DFT results

| formula | case | method | mean length of the stretching bonds [Å] | Cartesian force constant between the bond's two atoms (along the bond) [eV/Å²] | hydrogen-bond length from H to Cl [Å] |
|---|---|---|---|---|---|
| α-cristobalite SiO2(101) with 4.9 single silanols per nm² | band of the O-H stretch of hydrogen-bonded OH bonded to Si (one mode per cell) at the reacting site before the step O-HfCl3* + HCOOH → O-HfCl2(O2CH)* + HCl (earlier: HfCl4 binds at O-H and loses Cl as HCl), 1.6 nm² cell | r²SCAN+rVV10 | 0.969 | 45.3 | 2.26 |